* Sc6Se8Zr in I4/mmm, S incorporated on the Se sublattice (S_Se) (6-fold site), 1 in 16: DFT-PBEsol substitution energy E_sub -0.77 eV